Relaxed structures from a DFT study of these cases:
- a 2-atom Mn cluster on β-Si3N4(10-10) with 4.5 NH2 and 4.5 NH per nm²
- a single Mn adatom on β-Si3N4(10-10) with 4.5 NH2 and 4.5 NH per nm²
- a 3-atom Mn cluster on β-Si3N4(10-10) with 4.5 NH2 and 4.5 NH per nm²
- a 4-atom Mn cluster on β-Si3N4(10-10) with 4.5 NH2 and 4.5 NH per nm²
- a 5-atom Mn cluster on β-Si3N4(10-10) with 4.5 NH2 and 4.5 NH per nm²
- a 6-atom Mn cluster on β-Si3N4(10-10) with 4.5 NH2 and 4.5 NH per nm²

They can include metastable forms and reference structures, such as a clean host or a free molecule. Learned potentials proposed many of the starting structures, and made any amorphous part.

A slab (H30Mn4N54Si36), relaxed in r2SCAN+rVV10 with the first 48 atoms held:
124
Lattice="11.5584 0 0 -1.5723 11.451 0 0 0 27.6" pbc="T T F"
H 10.956 0.417 2
H 8.768 2.326 2
H 6.58 4.234 2
H 4.391 6.142 2
H 2.203 8.051 2
H 0.014 9.96 2
H 4.838 0.961 3.159
H 2.649 2.87 3.159
H 0.461 4.778 3.159
H 9.831 6.686 3.159
H 7.642 8.595 3.159
H 5.454 10.504 3.159
Si 10.872 0.317 3.477
Si 8.683 2.225 3.477
Si 6.495 4.134 3.477
Si 4.306 6.042 3.477
Si 2.118 7.951 3.477
Si -0.071 9.859 3.477
N 5.232 0.477 3.956
N 9.247 0.663 3.975
N 3.044 2.386 3.956
N 7.058 2.571 3.975
N 0.855 4.294 3.956
N 4.87 4.48 3.975
N 10.225 6.203 3.956
N 2.681 6.388 3.975
N 8.037 8.111 3.956
N 0.493 8.297 3.975
N 5.848 10.02 3.956
N 9.863 10.205 3.975
N 0.355 1.511 4.179
N 9.725 3.42 4.179
N 7.536 5.328 4.179
N 5.348 7.237 4.179
N 3.159 9.145 4.179
N 0.971 11.054 4.179
Si 1.998 1.186 4.629
Si -0.19 3.095 4.629
Si 9.18 5.004 4.629
Si 6.991 6.912 4.629
Si 4.803 8.82 4.629
Si 2.614 10.729 4.629
Si 6.138 1.516 4.997
Si 3.95 3.425 4.997
Si 1.761 5.333 4.997
Si -0.427 7.242 4.997
Si 8.943 9.15 4.997
Si 6.754 11.059 4.997
N 7.258 0.601 5.942
N 5.066 2.509 5.95
N 0.69 6.322 5.944
N 10.059 8.23 5.948
N 2.88 4.424 5.952
N 7.873 10.136 5.951
N 2.713 10.816 6.349
N 2.113 1.279 6.354
N -0.069 3.194 6.356
N 9.293 5.106 6.36
N 7.096 7.007 6.361
N 4.905 8.9 6.352
Si 3.245 0.375 7.308
Si 1.059 2.282 7.308
Si 10.422 4.186 7.307
Si 8.232 6.101 7.315
Si 6.048 8.013 7.316
Si 3.863 9.925 7.292
Si 7.385 0.728 7.668
Si 5.19 2.636 7.677
Si 3.008 4.552 7.679
Si 0.818 6.458 7.664
Si 10.184 8.376 7.672
Si 7.996 10.28 7.681
N 9.028 0.413 8.142
N 6.838 2.317 8.147
N 0.275 8.042 8.121
N 4.648 4.223 8.156
N 2.459 6.14 8.164
N 9.642 9.954 8.165
N 4.147 1.437 8.291
N 1.968 3.348 8.299
N -0.214 5.25 8.28
N 9.15 7.167 8.281
N 6.957 9.074 8.298
N 4.774 10.976 8.259
N 0.166 1.258 8.385
N 9.525 3.153 8.376
N 7.333 5.079 8.407
N 5.153 6.987 8.412
N 2.954 8.892 8.362
N 0.771 10.801 8.39
Si 7.896 3.501 8.833
Si 3.518 7.331 8.83
Si 1.319 9.227 8.801
Si 10.089 1.576 8.852
Si 5.689 5.401 8.863
Si -0.863 11.135 8.859
H 2.227 2.968 9.2
H -0.094 4.971 9.242
H 6.626 9.202 9.25
H 4.274 1.168 9.269
H 8.944 7.176 9.269
H 4.675 10.908 9.283
N 9.958 1.425 10.552
N 7.777 3.276 10.59
N 5.491 5.244 10.568
N 3.423 7.331 10.602
N 1.259 9.065 10.56
N -0.888 10.905 10.576
H 0.957 8.14 10.852
H 0.514 9.698 10.887
H 9.265 0.807 10.979
H 8.681 2.964 10.953
H 5.153 4.376 10.972
H 2.609 6.833 10.952
H 4.211 6.784 10.951
H 9.762 10.761 10.995
H 1.191 0.145 11.121
H 7.469 4.105 11.081
Mn 6.505 1.549 11.181
H 10.735 1.61 11.166
H 6.074 5.752 11.219
Mn 3.284 9.48 11.309
Mn 5.459 10.65 12.247
Mn 4.752 0.348 12.619

A slab (H30Mn4N54Si36, net moment 8 μB), relaxed in r2SCAN+rVV10 with the first 48 atoms held:
124
Lattice="11.5584 0 0 -1.5723 11.451 0 0 0 27.6" pbc="T T F"
H 10.956 0.417 2
H 8.768 2.326 2
H 6.58 4.234 2
H 4.391 6.142 2
H 2.203 8.051 2
H 0.014 9.96 2
H 4.838 0.961 3.159
H 2.649 2.87 3.159
H 0.461 4.778 3.159
H 9.831 6.686 3.159
H 7.642 8.595 3.159
H 5.454 10.504 3.159
Si 10.872 0.317 3.477
Si 8.683 2.225 3.477
Si 6.495 4.134 3.477
Si 4.306 6.042 3.477
Si 2.118 7.951 3.477
Si -0.071 9.859 3.477
N 5.232 0.477 3.956
N 9.247 0.663 3.975
N 3.044 2.386 3.956
N 7.058 2.571 3.975
N 0.855 4.294 3.956
N 4.87 4.48 3.975
N 10.225 6.203 3.956
N 2.681 6.388 3.975
N 8.037 8.111 3.956
N 0.493 8.297 3.975
N 5.848 10.02 3.956
N 9.863 10.205 3.975
N 0.355 1.511 4.179
N 9.725 3.42 4.179
N 7.536 5.328 4.179
N 5.348 7.237 4.179
N 3.159 9.145 4.179
N 0.971 11.054 4.179
Si 1.998 1.186 4.629
Si -0.19 3.095 4.629
Si 9.18 5.004 4.629
Si 6.991 6.912 4.629
Si 4.803 8.82 4.629
Si 2.614 10.729 4.629
Si 6.138 1.516 4.997
Si 3.95 3.425 4.997
Si 1.761 5.333 4.997
Si -0.427 7.242 4.997
Si 8.943 9.15 4.997
Si 6.754 11.059 4.997
N 7.26 0.604 5.948
N 2.876 4.419 5.949
N 0.689 6.325 5.941
N 10.059 8.227 5.945
N 7.873 10.138 5.948
N 5.067 2.509 5.952
N 2.115 1.276 6.359
N -0.071 3.186 6.359
N 9.305 5.112 6.361
N 7.098 7.011 6.352
N 4.903 8.903 6.352
N 2.713 10.813 6.355
Si 3.245 0.37 7.317
Si 1.057 2.273 7.311
Si 10.435 4.199 7.307
Si 8.232 6.109 7.306
Si 6.043 8.008 7.309
Si 3.861 9.918 7.301
Si 7.38 0.727 7.679
Si 5.194 2.634 7.683
Si 3.002 4.547 7.674
Si 0.825 6.465 7.66
Si 10.188 8.367 7.668
Si 7.993 10.265 7.677
N 9.033 0.406 8.147
N 2.459 6.135 8.146
N 0.279 8.045 8.125
N 9.641 9.942 8.146
N 6.845 2.323 8.159
N 4.637 4.214 8.156
N 4.15 1.435 8.303
N 1.958 3.343 8.309
N -0.199 5.252 8.287
N 9.157 7.16 8.281
N 6.957 9.062 8.283
N 4.766 10.979 8.271
N 0.16 1.245 8.39
N 9.536 3.169 8.386
N 7.321 5.082 8.369
N 5.146 6.975 8.39
N 2.953 8.884 8.372
N 0.766 10.804 8.405
Si 10.079 1.591 8.823
Si 7.9 3.519 8.821
Si 5.685 5.397 8.848
Si 3.519 7.319 8.83
Si 1.32 9.229 8.821
Si -0.879 11.117 8.857
H 2.28 2.917 9.169
H 0.062 4.873 9.186
H 4.341 1.117 9.253
H 8.93 7.186 9.265
H 6.721 9.085 9.277
H 4.729 10.859 9.294
N 5.543 5.184 10.549
N 9.876 1.486 10.572
N 7.85 3.372 10.574
N 3.369 7.24 10.587
N 1.274 9.084 10.577
N -1.053 10.896 10.555
H 10.296 0.627 10.921
H 6.999 3.815 10.919
H 2.568 6.691 10.894
H 0.912 8.19 10.897
H 0.633 9.783 10.947
H 9.823 10.262 10.949
H 8.627 3.867 11.007
H 4.922 4.51 10.974
H 4.189 6.788 10.981
H 10.346 2.247 11.059
H 0.919 0.066 11.244
H 6.011 5.775 11.223
Mn 7.747 1.266 11.299
Mn 3.393 9.363 11.314
Mn 5.999 9.934 11.833
Mn 5.583 0.252 12.189

A slab (H30Mn4N54Si36, net moment 18 μB), relaxed in r2SCAN+rVV10 with the first 48 atoms held:
124
Lattice="11.5584 0 0 -1.5723 11.451 0 0 0 27.6" pbc="T T F"
H 10.956 0.417 2
H 8.768 2.326 2
H 6.58 4.234 2
H 4.391 6.142 2
H 2.203 8.051 2
H 0.014 9.96 2
H 4.838 0.961 3.159
H 2.649 2.87 3.159
H 0.461 4.778 3.159
H 9.831 6.686 3.159
H 7.642 8.595 3.159
H 5.454 10.504 3.159
Si 10.872 0.317 3.477
Si 8.683 2.225 3.477
Si 6.495 4.134 3.477
Si 4.306 6.042 3.477
Si 2.118 7.951 3.477
Si -0.071 9.859 3.477
N 5.232 0.477 3.956
N 9.247 0.663 3.975
N 3.044 2.386 3.956
N 7.058 2.571 3.975
N 0.855 4.294 3.956
N 4.87 4.48 3.975
N 10.225 6.203 3.956
N 2.681 6.388 3.975
N 8.037 8.111 3.956
N 0.493 8.297 3.975
N 5.848 10.02 3.956
N 9.863 10.205 3.975
N 0.355 1.511 4.179
N 9.725 3.42 4.179
N 7.536 5.328 4.179
N 5.348 7.237 4.179
N 3.159 9.145 4.179
N 0.971 11.054 4.179
Si 1.998 1.186 4.629
Si -0.19 3.095 4.629
Si 9.18 5.004 4.629
Si 6.991 6.912 4.629
Si 4.803 8.82 4.629
Si 2.614 10.729 4.629
Si 6.138 1.516 4.997
Si 3.95 3.425 4.997
Si 1.761 5.333 4.997
Si -0.427 7.242 4.997
Si 8.943 9.15 4.997
Si 6.754 11.059 4.997
N 7.253 0.598 5.948
N 0.687 6.32 5.947
N 10.061 8.234 5.937
N 7.873 10.142 5.937
N 5.069 2.518 5.958
N 2.886 4.421 5.957
N 9.292 5.084 6.35
N 2.106 1.272 6.363
N -0.073 3.186 6.361
N 7.102 7.005 6.352
N 4.901 8.912 6.35
N 2.723 10.822 6.362
Si 3.239 0.37 7.32
Si 1.054 2.279 7.32
Si 10.425 4.187 7.312
Si 8.244 6.097 7.294
Si 6.044 8.015 7.293
Si 3.854 9.914 7.312
Si 7.386 0.731 7.673
Si 5.203 2.655 7.689
Si 3.019 4.563 7.689
Si 0.817 6.463 7.671
Si 10.192 8.366 7.654
Si 7.998 10.28 7.654
N 9.032 0.406 8.143
N 2.457 6.144 8.148
N 0.271 8.049 8.137
N 9.645 9.953 8.119
N 6.846 2.31 8.152
N 4.664 4.241 8.21
N 4.157 1.444 8.291
N 1.98 3.346 8.285
N -0.221 5.258 8.28
N 9.163 7.157 8.257
N 6.945 9.092 8.256
N 4.767 10.982 8.296
N 0.155 1.258 8.419
N 9.534 3.169 8.405
N 7.352 5.067 8.366
N 5.141 6.997 8.368
N 2.963 8.899 8.406
N 0.775 10.796 8.419
Si 5.737 5.451 8.849
Si -0.869 11.126 8.846
Si 10.062 1.589 8.864
Si 7.887 3.498 8.85
Si 3.511 7.315 8.851
Si 1.323 9.207 8.864
H 4.307 1.145 9.244
H 4.976 10.639 9.225
H 2.035 3.125 9.268
H -0.38 5.22 9.278
H 9.176 7.004 9.27
H 6.901 8.987 9.277
N 9.903 1.371 10.562
N 7.626 3.397 10.557
N 5.859 5.577 10.607
N 3.461 7.032 10.557
N 1.147 8.998 10.558
N -1.101 10.849 10.588
H 9.309 0.647 10.945
H 7.623 2.463 10.942
H 2.534 6.933 10.947
H 0.052 0.212 11.034
H 6.222 4.705 10.998
H 4.949 5.811 11.008
H 0.467 8.359 10.951
Mn 9.042 9.203 10.971
H -0.23 10.582 11.044
H 8.22 3.987 11.134
Mn 7.259 7.155 11.051
H 3.985 7.69 11.129
H 10.047 2.125 11.214
H 1.869 9.241 11.217
Mn 9.236 7.274 12.778
Mn 7.194 9.056 12.871

A slab (H30Mn4N54Si36, net moment 18 μB), relaxed in r2SCAN+rVV10 with the first 48 atoms held:
124
Lattice="11.5584 0 0 -1.5723 11.451 0 0 0 27.6" pbc="T T F"
H 10.956 0.417 2
H 8.768 2.326 2
H 6.58 4.234 2
H 4.391 6.142 2
H 2.203 8.051 2
H 0.014 9.96 2
H 4.838 0.961 3.159
H 2.649 2.87 3.159
H 0.461 4.778 3.159
H 9.831 6.686 3.159
H 7.642 8.595 3.159
H 5.454 10.504 3.159
Si 10.872 0.317 3.477
Si 8.683 2.225 3.477
Si 6.495 4.134 3.477
Si 4.306 6.042 3.477
Si 2.118 7.951 3.477
Si -0.071 9.859 3.477
N 5.232 0.477 3.956
N 9.247 0.663 3.975
N 3.044 2.386 3.956
N 7.058 2.571 3.975
N 0.855 4.294 3.956
N 4.87 4.48 3.975
N 10.225 6.203 3.956
N 2.681 6.388 3.975
N 8.037 8.111 3.956
N 0.493 8.297 3.975
N 5.848 10.02 3.956
N 9.863 10.205 3.975
N 0.355 1.511 4.179
N 9.725 3.42 4.179
N 7.536 5.328 4.179
N 5.348 7.237 4.179
N 3.159 9.145 4.179
N 0.971 11.054 4.179
Si 1.998 1.186 4.629
Si -0.19 3.095 4.629
Si 9.18 5.004 4.629
Si 6.991 6.912 4.629
Si 4.803 8.82 4.629
Si 2.614 10.729 4.629
Si 6.138 1.516 4.997
Si 3.95 3.425 4.997
Si 1.761 5.333 4.997
Si -0.427 7.242 4.997
Si 8.943 9.15 4.997
Si 6.754 11.059 4.997
N 7.255 0.6 5.939
N 5.065 2.506 5.947
N 10.058 8.228 5.948
N 7.874 10.143 5.935
N 2.881 4.426 5.957
N 0.698 6.328 5.957
N 7.1 6.99 6.349
N 2.107 1.28 6.362
N -0.083 3.182 6.364
N 9.294 5.094 6.362
N 4.91 8.91 6.351
N 2.715 10.821 6.351
Si 3.238 0.372 7.313
Si 1.05 2.279 7.321
Si 10.424 4.188 7.321
Si 8.236 6.097 7.313
Si 6.054 8.005 7.293
Si 3.856 9.921 7.294
Si 7.383 0.737 7.656
Si 5.197 2.64 7.671
Si 3.015 4.564 7.689
Si 0.831 6.471 7.689
Si 10.185 8.371 7.673
Si 8.003 10.273 7.654
N 9.028 0.41 8.118
N 6.841 2.313 8.15
N 4.657 4.219 8.148
N 0.268 8.051 8.148
N 9.641 9.957 8.14
N 2.476 6.149 8.215
N 4.152 1.44 8.297
N 1.97 3.351 8.289
N -0.209 5.256 8.283
N 9.147 7.166 8.285
N 6.972 9.066 8.251
N 4.756 10.999 8.259
N 0.159 1.255 8.421
N 9.526 3.167 8.424
N 7.343 5.077 8.405
N 5.163 6.976 8.369
N 2.955 8.907 8.373
N 0.776 10.807 8.407
Si 10.073 1.58 8.848
Si 5.697 5.405 8.849
Si 7.875 3.499 8.863
Si 3.551 7.361 8.853
Si 1.322 9.222 8.85
Si -0.864 11.116 8.867
H 4.389 1.074 9.209
H 2.093 3.075 9.252
H -0.225 5.094 9.279
H 8.921 7.191 9.271
H 6.968 8.932 9.27
H 4.783 10.828 9.269
N 9.835 1.295 10.592
N 7.737 3.278 10.569
N 5.428 5.291 10.553
N 3.673 7.488 10.614
N 1.267 8.937 10.558
N -1.026 10.908 10.559
H 7.067 2.618 10.94
H 5.388 4.358 10.936
H 0.335 8.832 10.935
H 9.373 2.104 11.014
H 4.019 6.608 11.003
H 2.758 7.729 11.004
H 9.83 10.302 10.968
Mn 6.897 11.069 11.022
H 10.711 1.082 11.063
H 6.018 5.872 11.144
Mn 5.109 9.03 11.111
H 1.767 9.611 11.131
H 7.86 4.06 11.194
H -0.313 11.172 11.219
Mn 7.418 8.827 12.337
Mn 5.543 10.534 13.263

A slab (H30Mn4N54Si36, net moment 8 μB), relaxed in PBEsol with the first 48 atoms held:
124
Lattice="11.5584 0 0 -1.5723 11.451 0 0 0 27.6" pbc="T T F"
H 10.956 0.417 2
H 8.768 2.326 2
H 6.58 4.234 2
H 4.391 6.142 2
H 2.203 8.051 2
H 0.014 9.96 2
H 4.838 0.961 3.159
H 2.649 2.87 3.159
H 0.461 4.778 3.159
H 9.831 6.686 3.159
H 7.642 8.595 3.159
H 5.454 10.504 3.159
Si 10.872 0.317 3.477
Si 8.683 2.225 3.477
Si 6.495 4.134 3.477
Si 4.306 6.042 3.477
Si 2.118 7.951 3.477
Si -0.071 9.859 3.477
N 5.232 0.477 3.956
N 9.247 0.663 3.975
N 3.044 2.386 3.956
N 7.058 2.571 3.975
N 0.855 4.294 3.956
N 4.87 4.48 3.975
N 10.225 6.203 3.956
N 2.681 6.388 3.975
N 8.037 8.111 3.956
N 0.493 8.297 3.975
N 5.848 10.02 3.956
N 9.863 10.205 3.975
N 0.355 1.511 4.179
N 9.725 3.42 4.179
N 7.536 5.328 4.179
N 5.348 7.237 4.179
N 3.159 9.145 4.179
N 0.971 11.054 4.179
Si 1.998 1.186 4.629
Si -0.19 3.095 4.629
Si 9.18 5.004 4.629
Si 6.991 6.912 4.629
Si 4.803 8.82 4.629
Si 2.614 10.729 4.629
Si 6.138 1.516 4.997
Si 3.95 3.425 4.997
Si 1.761 5.333 4.997
Si -0.427 7.242 4.997
Si 8.943 9.15 4.997
Si 6.754 11.059 4.997
N 7.258 0.603 5.949
N 0.698 6.335 5.95
N 7.873 10.137 5.95
N 5.068 2.512 5.961
N 2.884 4.43 5.957
N 10.06 8.233 5.953
N 2.12 1.284 6.366
N -0.066 3.19 6.369
N 9.309 5.1 6.368
N 7.114 7.009 6.359
N 4.915 8.908 6.354
N 2.719 10.817 6.358
Si 3.255 0.38 7.325
Si 1.063 2.283 7.327
Si 10.442 4.202 7.33
Si 8.247 6.108 7.319
Si 6.062 8.018 7.316
Si 3.877 9.93 7.306
Si 7.391 0.735 7.681
Si 5.203 2.641 7.696
Si 3.013 4.561 7.688
Si 0.827 6.471 7.679
Si 10.197 8.379 7.68
Si 8.006 10.276 7.68
N 9.047 0.419 8.121
N 0.288 8.057 8.141
N 6.857 2.332 8.164
N 4.65 4.226 8.18
N 2.466 6.145 8.19
N 9.653 9.959 8.161
N 4.143 1.452 8.333
N 1.967 3.354 8.347
N -0.179 5.244 8.332
N 9.187 7.15 8.294
N 6.975 9.069 8.296
N 4.772 10.993 8.286
N 0.172 1.265 8.43
N 9.555 3.173 8.435
N 7.346 5.087 8.409
N 5.163 6.986 8.398
N 2.975 8.9 8.393
N 0.776 10.813 8.415
Si 1.335 9.24 8.841
Si 10.079 1.58 8.866
Si 7.914 3.512 8.868
Si 5.705 5.412 8.872
Si 3.538 7.331 8.866
Si -0.864 11.131 8.885
H 2.434 2.821 9.088
H 0.3 4.708 9.062
H 4.374 1.095 9.275
H 9.195 6.958 9.293
H 6.819 9.035 9.315
H 4.704 10.889 9.327
N 9.755 1.358 10.568
N 7.779 3.336 10.624
N 5.635 5.181 10.593
N 3.407 7.307 10.62
N 1.28 9.131 10.605
N -0.955 10.871 10.6
H 9.611 0.369 10.863
H 6.97 3.932 10.918
H 1.075 8.184 10.941
H 0.49 9.747 10.906
H 4.793 4.773 10.997
H 2.84 6.567 11.045
H 9.73 10.486 10.97
Mn 7.467 1.283 11.136
H 8.624 3.682 11.092
H 4.316 7.377 11.098
H 0.96 0.163 11.213
H 5.977 5.949 11.18
Mn 3.272 9.605 11.168
H 10.347 1.83 11.257
Mn 5.874 10.088 11.589
Mn 5.526 0.244 11.895

A slab (H30Mn4N54Si36, net moment 8 μB), relaxed in rev-vdW-DF2 with the first 48 atoms held:
124
Lattice="11.5584 0 0 -1.5723 11.451 0 0 0 27.6" pbc="T T F"
H 10.956 0.417 2
H 8.768 2.326 2
H 6.58 4.234 2
H 4.391 6.142 2
H 2.203 8.051 2
H 0.014 9.96 2
H 4.838 0.961 3.159
H 2.649 2.87 3.159
H 0.461 4.778 3.159
H 9.831 6.686 3.159
H 7.642 8.595 3.159
H 5.454 10.504 3.159
Si 10.872 0.317 3.477
Si 8.683 2.225 3.477
Si 6.495 4.134 3.477
Si 4.306 6.042 3.477
Si 2.118 7.951 3.477
Si -0.071 9.859 3.477
N 5.232 0.477 3.956
N 9.247 0.663 3.975
N 3.044 2.386 3.956
N 7.058 2.571 3.975
N 0.855 4.294 3.956
N 4.87 4.48 3.975
N 10.225 6.203 3.956
N 2.681 6.388 3.975
N 8.037 8.111 3.956
N 0.493 8.297 3.975
N 5.848 10.02 3.956
N 9.863 10.205 3.975
N 0.355 1.511 4.179
N 9.725 3.42 4.179
N 7.536 5.328 4.179
N 5.348 7.237 4.179
N 3.159 9.145 4.179
N 0.971 11.054 4.179
Si 1.998 1.186 4.629
Si -0.19 3.095 4.629
Si 9.18 5.004 4.629
Si 6.991 6.912 4.629
Si 4.803 8.82 4.629
Si 2.614 10.729 4.629
Si 6.138 1.516 4.997
Si 3.95 3.425 4.997
Si 1.761 5.333 4.997
Si -0.427 7.242 4.997
Si 8.943 9.15 4.997
Si 6.754 11.059 4.997
N 7.261 0.606 5.956
N 5.068 2.511 5.962
N 2.879 4.424 5.962
N 0.695 6.324 5.958
N 10.062 8.229 5.958
N 7.875 10.14 5.955
N 2.111 1.283 6.368
N -0.073 3.196 6.371
N 9.289 5.104 6.369
N 7.101 7.014 6.362
N 4.91 8.915 6.359
N 2.714 10.822 6.362
Si 3.254 0.391 7.335
Si 1.066 2.294 7.334
Si 10.437 4.21 7.328
Si 8.24 6.12 7.327
Si 6.057 8.029 7.323
Si 3.874 9.94 7.315
Si 7.399 0.751 7.692
Si 5.21 2.655 7.699
Si 3.022 4.571 7.695
Si 0.841 6.486 7.686
Si 10.202 8.386 7.688
Si 8.012 10.292 7.686
N 9.059 0.438 8.147
N 6.867 2.35 8.172
N 4.663 4.245 8.17
N 2.482 6.163 8.194
N 0.298 8.071 8.151
N 9.661 9.97 8.161
N 4.169 1.45 8.326
N 1.981 3.362 8.317
N -0.203 5.281 8.299
N 9.166 7.175 8.316
N 6.979 9.083 8.305
N 4.787 10.997 8.294
N 7.343 5.111 8.434
N 5.171 7.01 8.43
N 2.978 8.918 8.417
N 0.782 10.832 8.449
N 0.18 1.283 8.454
N 9.557 3.204 8.46
Si 10.089 1.611 8.884
Si 7.91 3.536 8.886
Si 5.7 5.426 8.89
Si 3.542 7.348 8.888
Si 1.34 9.255 8.865
Si -0.865 11.143 8.902
H 4.306 1.165 9.305
H 2.141 3.049 9.274
H -0.355 5.214 9.303
H 8.86 7.263 9.285
H 6.767 9.093 9.313
H 4.707 10.901 9.325
N 9.806 1.452 10.62
N 7.799 3.365 10.65
N 5.578 5.156 10.603
N 3.425 7.325 10.649
N 1.277 9.122 10.635
N -1.022 10.866 10.61
H 9.975 0.504 10.973
H 6.96 3.896 10.951
H 4.745 4.702 10.974
H 1.069 8.172 10.963
H 0.503 9.728 10.959
H 9.73 10.346 10.963
H 8.61 3.796 11.112
H 2.85 6.595 11.082
H 4.341 7.34 11.11
H 10.353 2.099 11.202
H 0.863 0.116 11.282
Mn 7.589 1.297 11.302
H 5.924 5.868 11.251
Mn 3.275 9.618 11.311
Mn 5.91 10.059 11.743
Mn 5.539 0.319 12.04

A slab (H30Mn4N54Si36, net moment 18 μB), relaxed in PBEsol with the first 48 atoms held:
124
Lattice="11.5584 0 0 -1.5723 11.451 0 0 0 27.6" pbc="T T F"
H 10.956 0.417 2
H 8.768 2.326 2
H 6.58 4.234 2
H 4.391 6.142 2
H 2.203 8.051 2
H 0.014 9.96 2
H 4.838 0.961 3.159
H 2.649 2.87 3.159
H 0.461 4.778 3.159
H 9.831 6.686 3.159
H 7.642 8.595 3.159
H 5.454 10.504 3.159
Si 10.872 0.317 3.477
Si 8.683 2.225 3.477
Si 6.495 4.134 3.477
Si 4.306 6.042 3.477
Si 2.118 7.951 3.477
Si -0.071 9.859 3.477
N 5.232 0.477 3.956
N 9.247 0.663 3.975
N 3.044 2.386 3.956
N 7.058 2.571 3.975
N 0.855 4.294 3.956
N 4.87 4.48 3.975
N 10.225 6.203 3.956
N 2.681 6.388 3.975
N 8.037 8.111 3.956
N 0.493 8.297 3.975
N 5.848 10.02 3.956
N 9.863 10.205 3.975
N 0.355 1.511 4.179
N 9.725 3.42 4.179
N 7.536 5.328 4.179
N 5.348 7.237 4.179
N 3.159 9.145 4.179
N 0.971 11.054 4.179
Si 1.998 1.186 4.629
Si -0.19 3.095 4.629
Si 9.18 5.004 4.629
Si 6.991 6.912 4.629
Si 4.803 8.82 4.629
Si 2.614 10.729 4.629
Si 6.138 1.516 4.997
Si 3.95 3.425 4.997
Si 1.761 5.333 4.997
Si -0.427 7.242 4.997
Si 8.943 9.15 4.997
Si 6.754 11.059 4.997
N 10.062 8.233 5.941
N 7.872 10.144 5.942
N 7.257 0.604 5.955
N 5.074 2.523 5.965
N 2.89 4.427 5.965
N 0.69 6.323 5.954
N 2.111 1.27 6.371
N -0.067 3.183 6.368
N 9.302 5.086 6.355
N 7.109 7.007 6.356
N 4.907 8.917 6.356
N 2.727 10.823 6.369
Si 3.25 0.378 7.336
Si 1.067 2.286 7.335
Si 10.439 4.195 7.324
Si 8.259 6.108 7.304
Si 6.059 8.025 7.304
Si 3.865 9.925 7.326
Si 7.396 0.742 7.684
Si 5.213 2.667 7.702
Si 3.031 4.574 7.702
Si 0.83 6.475 7.682
Si 10.203 8.376 7.662
Si 8.007 10.29 7.663
N 0.286 8.065 8.143
N 9.661 9.97 8.105
N 9.044 0.42 8.155
N 6.857 2.322 8.173
N 4.679 4.256 8.227
N 2.471 6.158 8.169
N 4.167 1.452 8.32
N 1.996 3.352 8.309
N -0.206 5.265 8.298
N 9.173 7.169 8.277
N 6.947 9.108 8.281
N 4.77 10.997 8.326
N 9.554 3.183 8.441
N 7.37 5.078 8.386
N 5.156 7.011 8.388
N 2.979 8.915 8.442
N 0.174 1.269 8.455
N 0.791 10.81 8.457
Si 10.077 1.597 8.895
Si 7.902 3.51 8.879
Si 5.757 5.468 8.879
Si 3.528 7.327 8.882
Si 1.334 9.214 8.897
Si -0.862 11.126 8.873
H 4.434 1.06 9.223
H 5.065 10.582 9.212
H 2.154 3.041 9.266
H -0.295 5.159 9.307
H 9.159 7.037 9.307
H 6.985 8.933 9.309
N 9.917 1.356 10.601
N 7.634 3.424 10.596
N 5.882 5.601 10.644
N 3.5 7.046 10.599
N 1.14 8.973 10.592
N -1.135 10.808 10.61
Mn 9.039 9.165 10.919
H -0.021 0.181 11.039
H 9.306 0.621 10.966
H 7.647 2.481 10.988
H 6.244 4.705 11.024
H 4.949 5.848 11.025
H 2.559 6.998 10.993
Mn 7.286 7.162 11.021
H 0.403 8.372 10.973
H 4.048 7.722 11.146
H -0.253 10.559 11.08
H 8.24 4.032 11.162
H 10.038 2.12 11.262
H 1.836 9.243 11.282
Mn 9.217 7.314 12.708
Mn 7.256 9.033 12.782
